Calculated properties

We ran SevenNet-l3i5 (machine-learned potential) on V$_2$CoNiSi$_8$ (space group R3m) and found that its elastic constant C$_{44}$ is 95.40 GPa.

When Cs$_2$HfMgBr$_6$ (space group P$\bar{3}$m1) is calculated with PET-OMat-S (machine-learned potential), the elastic constant C$_{44}$ is 3.05 GPa, the Hill-averaged Poisson ratio is 0.368, the longitudinal sound velocity v$_l$ (polycrystalline) is 1.955 km s⁻¹, the v$_t$ (polycrystal) is 0.895 km s⁻¹ and the Debye temperature (elastic) is 91.66 K.

We ran PET-MAD-S 1.6 (machine-learned potential) on CuAlSSe (space group R3m) and found that its elastic constant C$_{44}$ is 20.26 GPa.

We ran SevenNet-0 (machine-learned potential) on Ca2TiNbO6 (space group P4/mmm) and found that its elastic constant C$_{44}$ is 53.89 GPa.